* amorphous CaMgSi2O6 network, reaction Si-O + HF → Si-F + H-O of one molecule with one Si-O bond, minimum over the sampled bonds of this type: PBE0-D3(BJ) on r2SCAN+rVV10 geometries (remark: the same calculation in r2SCAN+rVV10 missed its lab check on reaction energies; a learned potential made the glass; the search is unsure in glasses with a metal) net reaction energy E_rxn (reference: molecule in vacuum and empty glass matrix, negative values favorable) -1.27 eV
* Hf on Ga's site with added H near the interface of amorphous Al2O3 on β-Ga2O3(-201), 2.3 Å from interface 1 on the β-Ga2O3 side: DFT (r2SCAN) (remark: one site in one model; its depth differs with its charge; not checked against measurements) binding energy (positive if bound) relative to a free H atom (Fermi level at the VBM of β-Ga2O3) 4.39 eV, binding energy (positive if bound) relative to a free H atom (Fermi level at mid-gap of β-Ga2O3) 2.88 eV, binding energy (positive if bound) relative to a free H atom (Fermi level at the CBM of β-Ga2O3) 1.37 eV
* hydroxylated α-Al2O3(0001) surface with 5.1 terminal and 5.1 bridging OH groups per nm², C atom (in C2H8N, which has no bond to the surface; bonded to 3 H and N; one of 2 alike) of reacted HNMe2 (turned into C2H8N (with H from the slab, with no bond to the surface)), θ = 0.73 nm⁻²: PBEsol ΔSCF on r2SCAN+rVV10 geometries (remark: not checked against measurements; other products may be lower) ΔBE C 1s vs. HNMe2(g), C bonded to 3 H and N 1.01 eV
* ZnO (zinc(II) oxide), gold substituting for zinc, most stable configuration of each charge state: hybrid DFT (HSE06) (remark: not checked against measurements) min eig(P_ij), elastic dipole tensor, q = +1, E_F − E_VBM = 0 (positive for expansion) 5.2 eV, middle principal elastic dipole moment at charge +1, Fermi level at VBM (sign convention: positive expands the crystal) 10.9 eV, largest principal elastic dipole component, q = +1, Fermi level referenced to and set at the VBM (positive sign for lattice dilation) 17.7 eV
* clean rhenium (0001) surface, ordered monolayer of the phosphonic acid C12H27O3P (R-PO(OH)2 → RPO3H* + ½ H2, R = dodecyl): optB88-vdW on rev-vdW-DF2 geometries (remark: this kind of calculation missed its lab check) optimal packing density among 3.81, 4.36 and 5.08 (lowest energy per molecule) 4.36 molecules/nm²
* interstitial H near the interface of nitrided SiO2 on 4H-SiC(11-20), 3.7 Å into the 4H-SiC from interface 1, bonded to 1 C + 1 Si at charge +1, bonded to 3 Si at charge -1, Fermi level at the VBM of 4H-SiC, against H2 molecules: DFT (r2SCAN) (remark: one site in one model; not checked against measurements) formation energy for a defect charge of +1 0.93 eV, formation energy for a defect charge of 0 2.91 eV, formation energy for a defect charge of -1 3.83 eV
* monoclinic zirconium dioxide (P21/c), zinc substituting for zirconium, total magnetic moment 2 μB for q = +2 and 1 μB for q = +1: HISS (remark: the same atoms are lower as another defect; one charge is never the lowest (negative U); such values missed their lab check) vertical photoluminescence energy for electron capture at charge +2 3.36 eV
* amorphous In-Zn oxide (In:Zn = 2:1), O atom (bonded to 4 In at 2.11 to 2.24 Å) (the lower in coupling of 2 such), defect-free, quenched sample 7: LAK on r2SCAN geometries (remark: such values missed their lab check; a learned potential made the glass) ¹⁷O quadrupole coupling constant (C_Q) 1.44 MHz
* gaseous InMe2(SH), name: dimethyl(sulfanyl)indium: binary-encounter-Bethe (BEB) theory on G0W0 levels//ωB97X-D3(BJ) (remark: not checked against measurements) total electron-impact ionization cross section at 70 eV 15.4 Å², total electron-impact ionization cross section at 100 eV 14.8 Å², total electron-impact ionization cross section at 200 eV 11.6 Å², total electron-impact ionization cross section at 500 eV 6.84 Å², total electron-impact ionization cross section at 1000 eV 4.17 Å²
* initially clean W(110) after adsorption of 4.7 I atoms per nm², removal of one surface atom as WI4(g), in-plane supercell area: 0.85 nm2: RPBE//r2SCAN+rVV10 (remark: not checked against measurements; an upper bound) removal energy of the most easily removed site found, with surface species providing any ligands 8.98 eV
* N(CH3)2 overlayer on the Al/Cu-terminated θ-CuAl2(101) surface, periodic surface cell of 1.41 square nanometres: RPBE//rev-vdW-DF2 (remark: not checked against measurements; the surface itself rearranges) E_f/adsorbate (mean) at 5.0 per nm², gas references CH4, NH3 and H2 2.46 eV, E_f/adsorbate (mean) at 5.7 per nm², gas references CH4, NH3 and H2 2.78 eV
* the aqueous cleavage of the Si-O bond of Si(OH)2F-OSi(OH)3 (a cluster model of SiO2) by H3PO4 with H3O⁺, 3 further explicit waters, etchant at 1 mol/L, its parts already together, associative path: LC-ωPBE-D3(BJ)/SMD//B3LYP-D4 (remark: this method missed its lab check) Gibbs energy ΔG of the post-reactive complex relative to the reactants at infinite separation (25 °C) 35.3 kJ/mol
* ZrO2 (polar orthorhombic, No. 29) doped with Sc and Mo on 12.5% and 6.25% of the cation sites respectively, mechanically free, single Zr26Sc4Mo2O64 SQS, monodomain, long axis as 1, polarization as 3, sign of P taken from the fluorite reference: DFT (r2SCAN) (remark: not checked against measurements) piezoelectric constant e33 -2.10 C/m2, piezoelectric constant e31 -3.13 C/m2, piezoelectric constant e32 -2.44 C/m2, piezoelectric constant e15 -0.50 C/m2, piezoelectric constant e24 0.57 C/m2
* Mg3CdTe4 (P-43m), interstitial Ti, an ordered alloy: r2SCAN+rVV10 Bader charge of the Ti atom in charge state +3 1.39 e, Bader charge of the Ti atom in charge state +2 1.19 e, Bader charge of the Ti atom in charge state +1 0.87 e, Bader charge of the Ti atom in charge state 0 1.05 e
* otherwise bare Si0.5Ge0.5(001)-2×1 surface, biaxially strained by −2.0% to match the in-plane lattice of Si, reaction GaCH3* → Ga* + CH3* (decomposition of an adsorbed fragment; the group's CH3 moves to a surface Ge atom that is bonded to its site) bridging neighbouring atoms of two dimers in one row (Si and Si), 2.36 nm² simulation cell: r2SCAN+rVV10 (remark: one random arrangement of the alloy; the reference surface relaxed to a lower form) length of the newly formed C-Ge bond in the product 1.96 Å
* V3Si (trivanadium silicide) (Pm-3n), vacancies created by randomly removing V atoms, defect concentration 8% on the V sublattice, 6.2 per 100 sites overall, FM starting configuration: DFT (PBEsol) N(E_F) 1.1 states/(eV atom)
* the gas-phase insertion SiBr4 + SiHCl → SiHBrClSiBr3: r2SCAN-D4//ωB97X-D3(BJ) (remark: the same calculation in ωB97M-V missed its lab check on activation energies) ΔH‡(298 K) relative to separated reactants on the singlet surface -12.9 kJ/mol
* otherwise saturated H/Si(110) surface, reaction Si(SiH3)4(g) → Si(SiH3)3* + SiH3* (dissociative adsorption) at two bonded surface atoms (bare Si and bare Si), computational cell spanning 1.25 nm^2: transition-state theory on rev-vdW-DF2//r2SCAN+rVV10 (remark: r2SCAN+rVV10 missed its lab check on barriers) lg(k/s⁻¹) for passage over the barrier from the adsorbed state at 400 °C 8.4, lg(k/s⁻¹) for passage over the barrier from the adsorbed state at 600 °C 9.3, lg(k/s⁻¹) for passage over the barrier from the adsorbed state at 800 °C 9.9, lg(k/s⁻¹) for passage over the barrier from the adsorbed state at 1000 °C 10.4
* a free-standing (110) film of 6 cation layers cut from rutile (P42/mnm) SnO2, 2×1 cell, bare, doped with 2 Al for Sn and 1 O vacancy per 43 Å² cell, dopants in the outermost cation layer: one-shot HSE06 on r2SCAN+rVV10 orbitals and geometries (remark: not checked against measurements; the k-mesh can miss a band edge) IE (dopant-side face) 8.68 eV, energy from the valence band maximum to the vacuum level at the far face 8.62 eV, EA (surface nearest the dopants) 6.24 eV, electron affinity χ on the far side of the film 6.19 eV, theoretical VBM–CBM gap (counting any surface states) 2.44 eV
* a-Ga-Zn-O (cation ratio Ga:Zn = 1:1), O atom (neighbours Ga at 1.82 Å (which has 4 O), Ga at 1.83 Å (4 O), Zn at 2.05 Å (3 O); 2.93 Å from the defect) at an O vacancy holding two H (charge 0; as two H on metals; the missing O was bonded to 2 Ga and 1 Zn; nearest metals Ga at 1.7 Å, Ga at 2.0 Å, Zn at 2.4 Å, Zn at 3.0 Å and Zn at 3.3 Å): LAK ΔSCF on r2SCAN geometries (remark: not checked against measurements; a learned potential made the glass) ΔBE(O 1s) relative to the O mean in the defect-free film 0.37 eV
* a-Ga-Zn-O (cation ratio Ga:Zn = 5:1), O atom (bonded to 3 Ga; 3.27 Å from the defect) at an O vacancy holding one H (charge +1; as H on metal; the missing O was bonded to 3 Ga; nearest metals Ga at 1.6 Å, Ga at 1.9 Å, Ga at 3.0 Å, Ga at 3.2 Å and Ga at 3.6 Å): LAK on r2SCAN geometries (remark: such values missed their lab check; a learned potential made the glass; includes a lasting rearrangement of the glass) ¹⁷O quadrupole coupling constant (C_Q) 5.02 MHz
* amorphous InGaZnO4 network, reaction Zn-O + H2 → Zn-H + H-O of one molecule with one Zn-O bond, one Zn–O bond (2.05 Å, chosen for a low saddle-point energy), Zn under attack 4-fold coordinated by O, leaving O shared by 2 Ga and 2 Zn at 99°, 113° and 126° to the bond: rev-vdW-DF2 on r2SCAN+rVV10 geometries (remark: barely checked against measurements; a learned potential made the glass; other bonds change too; probably about 0.2 eV too low, to judge by coupled cluster on molecules; the search is unsure in glasses with a metal; reducing the cations instead may be far more favourable) relative TS energy ΔE_TS (w.r.t. the gas-phase reactant and guest-free glass) 0.79 eV, transition-state energy above the molecule's lowest state beside the bond 0.81 eV
* AlN(10-10) with one NH2 adsorbed at each top-layer Al site and one H at each top-layer N site, C atom (bonded to 3 H and Ga; C-Ga 2.00 Å; one of 2 alike) of intact adsorbed GaMe3, θ = 1.08 nm⁻²: PBEsol ΔSCF on r2SCAN+rVV10 geometries (remark: its lab check passed, but had no case like this) C 1s binding energy (referenced to the vacuum level of the adsorbate-free surface, calibrated to one measured line) 287.51 eV
* Al3Sc (scandium trialuminide) (Pm-3m), freestanding 3.07 nm (111) film, 13-atomic-layer slab, ordered F adsorption on the top side at a coverage of 3.5 × 10¹⁴ atoms/cm², conduction along [10-1] at 300 K: PBEsol on rescaled r2SCAN geometries (remark: not checked against measurements) conductance per unit width in the ballistic limit 14.4 G₀/nm, ballistic conductance per unit area 0.366 ×10¹⁵ S/m², per-area ballistic conductance ratio (G/A)/(G/A)_bulk 0.635, bulk-normalized conductivity (CRTA, same τ as bulk) 0.401, ballistic conductance ratio G/G_clean (same crystallographic direction) 0.960